Computed values

PW91 gives tetragonal ordered Sr0.5Ba0.5F2 (P4/mmm, No. 123) a calculated smallest direct gap of 6.691 eV.